We ran GGA-PBE on a (001)-oriented ordered Sn₀.₅Ge₀.₅ surface (Pmma) (film thickness: 12.5 Å, termination: H) and found that its workfunction is 4.62 eV. We ran GGA-PBEsol on a (010)-oriented Ta₃WMo₂ surface (Amm2) (6.4-Å-thick slab) and found that its workfunction is 4.05 eV. When a (100)-oriented Fe₂Co₅ surface (C2/m) (3.9-Å-thick slab) is calculated with DFT-LDA, the workfunction is 4.37 eV. When a (001)-oriented tetragonal rutile vanadium(IV) oxide surface (4.3-Å-thick slab) is calculated with GGA-PBE, the workfunction is 4.93 eV. Experiment gives VO2 (P21/c) a work function of 4.81 eV.